Calculated properties

PBEsol predicts that a neutral Cd vacancy (V_Cd) in MgCdZnO₃ [P3m1] (vs. pure elements, 24 atoms/cell) has a defect formation enthalpy ΔHf of 3.63 eV.
PBE predicts that a neutral Zn vacancy (V_Zn) in cubic perovskite rubidium zinc fluoride [Pm-3m] (35-atom supercell) has a total magnetic moment per cell of 1.999 μB and a largest local spin magnetic moment μ_spin of 0.105 μB.